Simulation summary

triclinic Au4LaNi4Y5 [P1] / r²SCAN / mean distance from Y to its 8 nearest neighbours 3.015 Å